Crystal & Symmetry & System & Functional & Result & lab value \\
\hline
BS₃Tl₃ & P2₁/m, monoclinic & - & GGA-PBE & density ρ 6.09 g/cm3; decomposition energy (negative if stable) -9 meV atom⁻¹; E_coh 3.49 eV/atom & - \\
F₆PdTl₂ & Fm3̄m, cubic & - & r²SCAN & density ρ 6.70 g/cm3; decomposition energy (negative if stable) 23 meV atom⁻¹; E_coh 3.30 eV/atom & - \\
TiRh3 & Pm-3m & - & r²SCAN & density ρ 10.62 g/cm3; decomposition energy (negative if stable) -58 meV atom⁻¹; E_coh 5.92 eV/atom; total DOS at the Fermi energy 0.83 per eV per atom & density 10.51 g/cm³ \\
Pt₂TlY & P6₃/mmc, hexagonal & - & r²SCAN & density ρ 13.69 g/cm3; decomposition energy (negative if stable) 81 meV atom⁻¹; E_coh 5.22 eV/atom; total DOS at the Fermi energy 0.54 per eV per atom & - \\
Ni₂ScZn₃ & P6/mmm, hexagonal & - & r²SCAN & density ρ 6.94 g/cm3; decomposition energy (negative if stable) 3 meV atom⁻¹; E_coh 3.31 eV/atom; total DOS at the Fermi energy 0.71 per eV per atom & - \\
F₆KPa & Fm3̄m, cubic & - & r²SCAN & density ρ 2.98 g/cm3; E_coh 5.40 eV/atom & - \\
Ba4SbSe2 & Cmmm & - & r²SCAN+rVV10 & density ρ 4.53 g/cm3; decomposition energy (negative if stable) 103 meV atom⁻¹; E_coh 4.19 eV/atom & - \\
CdF₆LuRb & P3̄, trigonal & - & r²SCAN & density ρ 6.26 g/cm3; E_coh 4.71 eV/atom & - \\
AgAu₃Pb₂S₄ & P1̄, triclinic & - & optB86b-vdW & density ρ 8.57 g/cm3; decomposition energy (negative if stable) 38 meV atom⁻¹ & - \\
YBeBN & P4/nmm & - & GGA-PBE & density ρ 4.65 g/cm3; decomposition energy (negative if stable) 102 meV atom⁻¹; E_coh 5.77 eV/atom; total DOS at the Fermi energy 0.20 per eV per atom & - \\
CaMn₃O₆ & R3, rhombohedral & - & r²SCAN & density ρ 4.68 g/cm3; decomposition energy (negative if stable) 51 meV atom⁻¹; E_coh 5.20 eV/atom & - \\
Heusler Fe₂SiV & - & - & GGA-PBE & density ρ 7.08 g/cm3; decomposition energy (negative if stable) -93 meV atom⁻¹; E_coh 5.43 eV/atom; total DOS at the Fermi energy 0.61 per eV per atom & - \\
Co₃F₁₂Mn & P1̄, triclinic & - & r²SCAN+U & density ρ 3.99 g/cm3; decomposition energy (negative if stable) 5 meV atom⁻¹ & - \\
FeKO₂ & Pna2₁, orthorhombic & - & r²SCAN+U & density ρ 3.28 g/cm3; decomposition energy (negative if stable) 6 meV atom⁻¹ & - \\
Ga2SnBr8 & C2/m & - & rev-vdW-DF2 & density ρ 3.97 g/cm3; decomposition energy (negative if stable) 14 meV atom⁻¹ & - \\
K2UGeO6 & P42/m & - & r²SCAN+rVV10 & density ρ 5.04 g/cm3; decomposition energy (negative if stable) -9 meV atom⁻¹; E_coh 5.50 eV/atom & - \\
H₂Na₃O₆Os & P2₁/m, monoclinic & - & r²SCAN & density ρ 4.32 g/cm3; decomposition energy (negative if stable) -33 meV atom⁻¹; E_coh 4.22 eV/atom & - \\
Hf₂V₃Zn & P6₃/mmc, hexagonal & - & r²SCAN & density ρ 9.64 g/cm3; decomposition energy (negative if stable) 25 meV atom⁻¹; E_coh 4.78 eV/atom; total DOS at the Fermi energy 0.85 per eV per atom & - \\
Ca₂HgSn & Fm3̄m, cubic & - & r²SCAN & density ρ 5.93 g/cm3; decomposition energy (negative if stable) -56 meV atom⁻¹; E_coh 2.71 eV/atom & - \\
perovskite CuSeO3 & Pnma & - & r²SCAN+rVV10 & density ρ 5.53 g/cm3; decomposition energy (negative if stable) -9 meV atom⁻¹; E_coh 3.90 eV/atom & - \\
AuNaSe & Cmme, orthorhombic & no spin & r²SCAN+rVV10 & density ρ 6.48 g/cm3; E_coh 3.21 eV/atom & - \\
HgV2O6 & C2/c & - & r²SCAN+rVV10 & density ρ 6.14 g/cm3; decomposition energy (negative if stable) 45 meV atom⁻¹; E_coh 5.13 eV/atom & - \\
GeO₄Sr₂ & P2₁/m, monoclinic & - & GGA-PBE & density ρ 4.48 g/cm3; decomposition energy (negative if stable) 25 meV atom⁻¹; E_coh 5.25 eV/atom & - \\
Cu₄S₄Ti & Cmc2₁, orthorhombic & - & GGA-PBE & density ρ 4.32 g/cm3; E_coh 4.13 eV/atom & - \\
LiMn₆Sn₆ & P6/mmm, hexagonal & - & r²SCAN & density ρ 7.00 g/cm3; decomposition energy (negative if stable) 17 meV atom⁻¹; E_coh 3.20 eV/atom; total DOS at the Fermi energy 0.42 per eV per atom & - \\
Bi₂O₁₂Si₃Sr₃ & Ia3̄d, cubic & - & r²SCAN & density ρ 5.78 g/cm3; decomposition energy (negative if stable) 66 meV atom⁻¹; E_coh 5.61 eV/atom & - \\
CoFeLi₂O₄ & I4̄m2, tetragonal & - & r²SCAN & density ρ 4.57 g/cm3; E_coh 4.72 eV/atom & - \\
HfCoH6 & C2/m & - & r²SCAN & density ρ 7.56 g/cm3; decomposition energy (negative if stable) 112 meV atom⁻¹; E_coh 3.28 eV/atom & - \\
BiPo₂SeY & R3m, rhombohedral & - & optB86b-vdW & density ρ 7.85 g/cm3 & - \\
In₂NiYb & Cmcm, orthorhombic & - & r²SCAN & density ρ 9.24 g/cm3; decomposition energy (negative if stable) -14 meV atom⁻¹; E_coh 3.34 eV/atom; total DOS at the Fermi energy 0.86 per eV per atom & - \\
Co₁₂Ni₅Th₂ & R3̄m, rhombohedral & - & r²SCAN & density ρ 9.82 g/cm3; decomposition energy (negative if stable) 70 meV atom⁻¹; E_coh 4.91 eV/atom; total DOS at the Fermi energy 0.85 per eV per atom & - \\
OsW & P6̄m2, hexagonal & - & GGA-PBE & density ρ 20.42 g/cm3; E_coh 8.30 eV/atom; total DOS at the Fermi energy 0.76 per eV per atom & - \\